DFT results

rev-vdW-DF2 gives cubic Fe-Ga compound FeGa (Pm-3m) (at the lattice parameters of AgGa) a density of states within about 0.2 eV of the Fermi energy of 1.581 states/eV per atom, a Fermi-surface average of vF of 2.611 10⁵ m/s, a spin polarisation of the electronic states near the Fermi level of -73.94 % and a largest local magnetic moment (spin contribution) of 2.645 μB.
LDA gives rhombohedral Cu3Se2 (copper selenide) (R32) ((0001) biaxial strain, ε = +1.2%) a density of states within about 0.2 eV of the Fermi energy of 0.801 states/eV per atom.
HSE predicts that trigonal BaPbAu2As2 (barium lead gold arsenide) (P-3m1) (at the lattice parameters of BaCaAu2As2) has a density of states within about 0.2 eV of the Fermi energy of 0.084 states/eV per atom.
PBEsol+D3(BJ) gives delta-SnAu (P63/mmc) ((0001) biaxial strain, ε = +1%) a density of states within about 0.2 eV of the Fermi energy of 0.322 states/eV per atom, a Fermi-surface average of vF of 11.62 10⁵ m/s, a strain energy per atom of 2.053 meV/atom and an average of the two in-plane principal stresses (tension taken as positive) of 1.757 GPa.
HSE gives SrYFe2O5 (P4/mmm) a density of states within about 0.2 eV of the Fermi energy of 0.021 states/eV per atom, a spin polarisation of the electronic states near the Fermi level of -100 % and a largest local magnetic moment (spin contribution) of 3.924 μB.
r²SCAN predicts that Cu2Al5 (R-3m) (-0.8% biaxial strain in the (0001) plane) has a density of states within about 0.2 eV of the Fermi energy of 0.306 states/eV per atom, a strain energy per atom of 1.228 meV/atom and an average of the two in-plane principal stresses (tension taken as positive) of -1.776 GPa.
GGA-PBEsol gives monoclinic ordered Ge1.5Si1.5C (Pm) ((001) biaxial strain, ε = +1%) a density of states within about 0.2 eV of the Fermi energy of 0.196 states/eV per atom, a strain energy per atom of 1.596 meV/atom and an average of the two in-plane principal stresses (tension taken as positive) of 1.720 GPa.
v2-sregTM gives orthorhombic GaAlNBi (Pmn21) ((010) biaxial strain, ε = +1.2%) a density of states within about 0.2 eV of the Fermi energy of 0.305 states/eV per atom.
GGA-PBEsol predicts that Y4Li2InGa (R-3m) (on the lattice of Y4Ag2InGa) has a density of states within about 0.2 eV of the Fermi energy of 0.795 states/eV per atom.
r²SCAN predicts that Zr5Cu3 (P4/mmm) (+1.5% biaxial strain in the (001) plane) has a density of states within about 0.2 eV of the Fermi energy of 0.867 states/eV per atom, a strain energy per atom of 3.426 meV/atom and an average of the two in-plane principal stresses (tension taken as positive) of 1.881 GPa.
LDA predicts that NbMo (Cmmm) has a density of states within about 0.2 eV of the Fermi energy of 0.633 states/eV per atom and a Fermi-surface average of vF of 7.488 10⁵ m/s.
GGA-PBEsol gives cubic Rb2HgF6 (rubidium mercury fluoride) (Fm-3m) (uniaxial strain ∥ [001]: -1.6%) (remark: doubtful: the average over energy may be far from the value at the Fermi level itself, and can even change the other way) a density of states within about 0.2 eV of the Fermi energy of 0.975 states/eV per atom.
GGA-PBEsol gives trigonal Ti-Mo-Cu compound Ti3Mo2Cu (P-3m1) a density of states within about 0.2 eV of the Fermi energy of 0.967 states/eV per atom.
r²SCAN predicts that tetragonal Ni-Al compound Ni4Al (I4/m) has a density of states within about 0.2 eV of the Fermi energy of 1.336 states/eV per atom.
WC gives rhombohedral SrTiH4 (strontium titanium hydride) (R-3m) (under an applied pressure of 6 GPa) a density of states within about 0.2 eV of the Fermi energy of 0.334 states/eV per atom.
MS-B86bl predicts that LaRuGe2 (P21/m) has a density of states within about 0.2 eV of the Fermi energy of 0.379 states/eV per atom.
LDA gives rhombohedral AuInSe2 (gold indium selenide) (R-3m) a density of states within about 0.2 eV of the Fermi energy of 0.496 states/eV per atom and a Fermi-surface average of vF of 6.177 10⁵ m/s.
GGA-PBEsol gives AgSn2Te3 (Immm) a density of states within about 0.2 eV of the Fermi energy of 0.379 states/eV per atom.
r²SCAN gives rock-salt TaC (Fm-3m) (uniaxial strain ∥ [110]: +1.6%) a density of states within about 0.2 eV of the Fermi energy of 0.299 states/eV per atom, a Fermi-surface average of vF of 10.01 10⁵ m/s, a strain energy per atom of 4.670 meV/atom and a uniaxial stress (tension positive) of 8.412 GPa.
HSE predicts that monoclinic Mn-Fe-Pt-Ni compound MnFe3PtNi3 (Cm) (applied [010]–[001] shear of +3.6%) (remark: not the ground state) has a density of states within about 0.2 eV of the Fermi energy of 0.341 states/eV per atom, a spin polarisation of the electronic states near the Fermi level of -42.38 % and a largest local magnetic moment (spin contribution) of 3.867 μB.
revTPSS gives tetragonal Pt5ZnP (platinum zinc phosphide) (P4/mmm) (under an applied pressure of 5 GPa) a density of states within about 0.2 eV of the Fermi energy of 0.434 states/eV per atom.
r²SCAN gives Ti2MnRu3 (P4/mmm) a density of states within about 0.2 eV of the Fermi energy of 0.655 states/eV per atom, a spin polarisation of the electronic states near the Fermi level of 63.26 % and a largest local magnetic moment (spin contribution) of 3.674 μB.
MS-PBEl predicts that trigonal Hf-W compound Hf5W4 (P-3m1) has a density of states within about 0.2 eV of the Fermi energy of 1.177 states/eV per atom.
mBEEF predicts that tetragonal Hf-Ga compound Hf3Ga2 (P4/mbm) has a density of states within about 0.2 eV of the Fermi energy of 1.008 states/eV per atom.